DFT results

Rb4B4Se9S3 (P1) by MS2 (remark: doubtful: it includes the strain energy of another functional's geometry) => formation energy referenced to the P21/c phases of RbBSe₃ and RbBS₃ 0.731 meV per atom